Relaxed structures from a DFT study of the reaction Si3H8* → SiH3SiH2SiH2* + H* on Si-terminated NbSi2(10-12) precovered with 5.2 I per nm²

They can include metastable forms and reference structures, such as a clean host or a free molecule. Learned potentials proposed many of the starting structures, and made any amorphous part.

A slab (I8Nb27Si60), relaxed in rev-vdW-DF2 with the first 45 atoms held:
95
Lattice="14.3393 0 0 -4.658 10.7008 0 0 0 27.5" pbc="T T F"
Si 10.837 1.617 6
Si 6.56 2.243 6.037
Si -0.275 5.184 6
Si 9.787 5.81 6.037
Si 2.952 8.751 6
Si -1.325 9.377 6.037
Si 13.782 0.504 6.487
Si 2.67 4.071 6.487
Si 5.897 7.638 6.487
Nb 8.364 0.541 6.881
Si 4.105 1.081 6.863
Nb 11.592 4.108 6.881
Si 7.332 4.648 6.863
Nb 0.479 7.674 6.881
Si 10.559 8.215 6.863
Nb 0.284 2.986 7.313
Nb 3.511 6.553 7.313
Nb 6.738 10.12 7.313
Nb 1.702 0.082 7.744
Nb 4.929 3.648 7.744
Nb 8.156 7.215 7.744
Si 9.119 3.031 7.763
Si -1.993 6.598 7.763
Si 1.234 10.165 7.763
Si 12.238 1.901 8.138
Si 1.126 5.468 8.138
Si 4.353 9.035 8.138
Si 6.803 2.023 8.588
Si 2.526 2.649 8.626
Si 10.03 5.59 8.588
Si 5.753 6.216 8.626
Si -1.082 9.157 8.588
Si 8.981 9.783 8.626
Si 9.748 0.911 9.076
Si -1.364 4.478 9.076
Si 1.863 8.045 9.076
Nb 4.331 0.947 9.47
Si 0.071 1.487 9.451
Nb 7.558 4.514 9.47
Si 3.298 5.054 9.451
Nb 10.785 8.081 9.47
Si 6.525 8.621 9.451
Nb 10.589 3.393 9.901
Nb -0.523 6.96 9.901
Nb 2.704 10.526 9.901
Nb 12.015 0.5 10.284
Si 5.097 3.427 10.335
Nb 0.901 4.067 10.287
Si 8.317 7 10.332
Nb 4.122 7.639 10.287
Si -2.787 10.568 10.329
Si 8.219 2.294 10.704
Si 11.454 5.863 10.708
Si 0.331 9.438 10.7
Si 12.838 3.071 11.155
Si 5.914 5.978 11.245
Si 1.72 6.636 11.152
Si 4.955 10.212 11.156
Si 2.684 2.406 11.263
Si 9.146 9.552 11.255
Si 5.71 1.291 11.755
Si 8.957 4.871 11.762
Si -2.147 8.447 11.751
Nb 0.277 1.388 11.996
Nb 3.5 4.953 12.002
Nb 6.726 8.533 12.003
Si 2.563 8.987 12.139
Si 10.472 1.86 12.189
Si -0.626 5.428 12.192
Nb 3.378 0.186 12.431
Nb 9.81 7.341 12.441
Nb 6.58 3.768 12.456
Nb 7.985 0.82 12.805
Nb 11.235 4.385 12.846
Nb 0.134 7.988 12.846
Si 12.254 0.344 12.911
Si 1.168 3.906 12.911
Si 4.373 7.508 12.903
Si 4.234 2.748 13.117
Si 7.448 6.331 13.107
Si -3.657 9.901 13.126
Si 8.911 3.105 13.544
Si -2.192 6.69 13.517
Si 1.164 10.309 13.629
Si -1.114 2.87 13.736
Si 2.12 6.488 13.738
Si 5.207 9.959 13.763
I 6.386 5.13 15.114
I 9.59 8.658 15.113
I 3.425 1.412 15.168
I 10.189 4.044 15.571
I -0.965 7.62 15.559
I -0.608 2.246 16.15
I 2.535 5.79 16.15
I 5.623 9.386 16.203
